Simulation summary

shorted capacitor of wurtzite Al0.67Sc0.33N (0001) on Pt(111) and under Ti(0001), 8 cation planes thick, ordered alloy with zigzag chains of the rarer cation, fcc Pt and hcp Ti strained to fit the film, single domain, polarized away from the top interface, planes counted from the interface that the polarization points away from by r2SCAN+rVV10 (remark: not checked against measurements; an electrode reconstructed; an interface reacted) => out-of-plane polar cation–anion displacement in cation layer 7 0.54 Å, out-of-plane polar cation–anion displacement in cation layer 8 0.59 Å
hydroxylated alpha-Al₂O₃ (0001) carrying 15.3 × 10¹⁴ bridging OH/cm², gain peak (mostly the rock of CH3 bonded to O) in the infrared difference spectrum (after less before, reacting groups only, field normal to the surface, 20 cm-1 line width) of the step O-H* + SiPh(OMe)3 → O-SiPh(OMe)2* + MeOH, 1.4 nm² cell by r2SCAN+rVV10 (remark: such values missed their lab check in r2SCAN+rVV10; the product may have lower forms) => harmonic normal-mode frequency 1207 cm-1
amorphous In-Ga-Zn oxide (In:Ga:Zn = 1:2:1), H atom (of a hydroxyl; nearest O at 0.980 and 2.12 Å; its O has Ga at 1.89 Å (which has 4 O), Ga at 1.99 Å (5 O)) at interstitial H (charge -1; as a hydroxyl; nearest metals Ga at 2.4 Å, Ga at 2.4 Å, In at 2.8 Å, Ga at 2.9 Å and Ga at 3.0 Å) by HSE06 on r2SCAN geometries (remark: such values missed their lab check, which had only other elements; a learned potential made the glass; it may ionize in a larger cell; metals trap two of the electrons, and in HSE06 such forms are almost never as stable as charge +1; includes a lasting rearrangement of the glass) => NQCC C_Q for ²H 0.251 MHz, asymmetry parameter η of the electric field gradient tensor 0.14
beta-Ga₂O₃ (C2/m), aluminum substitutional on gallium paired with a tin substitutional on gallium, charge +1, on the Ga site with 6 O at 1.94 to 2.07 Å, atom: Al with 6 O at 1.86 to 2.05 Å, part of the defect by r2SCAN => ground-state q_Bader(Al) 2.53 e